First-principles data

HSE06 run on AlGa₄ScP₆ in No. 156 finished: effective mass of electrons = 1.48 m_0
r2SCAN+D3(BJ)-ATM run on Li₂IBr in No. 122 finished: effective mass of electrons = 0.38 m_0
r2SCAN run on KAgAcScSe4 in P2/m (remark: doubtful) finished: effective mass of electrons = 0.59 m_0
PBEsol run on HgBeS₂ in No. 122 finished: effective mass of electrons = 0.21 m_0